Q: What does r²SCAN give for Y3Ni4Zn2 (space group C2/m)?
A: The volume is 17.1 Å³/atom.

Task: estimate the PBEsol+DMFT result for Ru5Co3 (space group Im-3m, cubic).
Answer: largest lasting moment of a d shell in the paramagnet 1.249 μB, largest instantaneous moment of a d shell 1.796 μB and mass enhancement of the quasiparticles 3.096